DFT results

rhombohedral Ag3AsSe3 in R3c, (11-20) surface plane
functional: PET-MAD, on structures that it relaxed and DFT didn't
remark: on (11−20)
dissociative adsorption barrier of gas-phase H2S (MLIP, on MLIP-relaxed structures): 0.00 eV

orthorhombic NiGe in Pnma, (011) surface
functional: PET-MAD, on structures that it relaxed and DFT didn't
remark: on (011), with the saddle 0.24 eV below the gas
dissociative adsorption barrier of gas-phase H2S (MLIP, on MLIP-relaxed structures): 0.00 eV